We ran optB86b-vdW on a parallel bilayer of Bi2SeTe2 in AbCaB CaBcA stacking (stacking listed bottom to top, anions in uppercase) (remark: not checked against measurements) and found that its rigid-layer shear mode frequency is 13.5 cm⁻¹ and its ω_LBM (rigid layers) is 18.0 cm⁻¹.

We ran optB86b-vdW on a parallel bilayer of Sb2Te3 in AbCaB CaBcA stacking (stacking listed bottom to top, anions in uppercase) (remark: not checked against measurements) and found that its rigid-layer shear mode frequency is 17.0 cm⁻¹ and its ω_LBM (rigid layers) is 21.2 cm⁻¹.

We ran optB86b-vdW on a bilayer of ZrSSe (S-Zr-Se from the bottom) on ZrSSe (Se-Zr-S from the bottom) in AcB AcB stacking (sites lettered from the bottom, anions in capitals) (remark: not checked against measurements) and found that its rigid-layer shear mode frequency is 17.9 cm⁻¹ and its ω_LBM (rigid layers) is 36.5 cm⁻¹.